We ran PBE+D3(BJ) on PtS₂ (P3̄m1) and found that its Voigt–Reuss–Hill shear modulus is 48.64 GPa, its VRH Young's modulus is 115.3 GPa, its elastic constant C11 is 230.1 GPa, its elastic constant C12 is 65.61 GPa, its elastic constant C13 is 31.76 GPa and its elastic constant C33 is 38.21 GPa. We ran LDA on a two-dimensional crystal of GeS and found that its E_vac − E_VBM is 4.7 eV. As measured, SrZrO3 (Pnma) has a Poisson's ratio of 0.25. When cubic SrZrO₃ (Pm3̄m) is calculated with PBEsol, the Voigt-Reuss-Hill Poisson ratio ν_VRH is 0.257, the polycrystalline P-wave velocity is 7.379 km s⁻¹, the isotropic aggregate VS is 4.222 km s⁻¹ and the elastic Debye temperature θD is 579.0 K. We ran PET-OMat-S (machine-learned potential) on Ti₂SiGe (P2/m) (uniaxial strain ∥ [100]: -3.6%, transverse dimensions constant) (remark: without LO-TO splitting) and found that its top zone-centre optical mode is 370 cm^-1.